Computed values

Mg2TiNbIr2Zn2 (P-4m2) by SOGGA => E_f -0.3 eV atom⁻¹
C10H7Cl2NO3S (P-1) by r2SCAN+D3(BJ) => E_f -0.3 eV atom⁻¹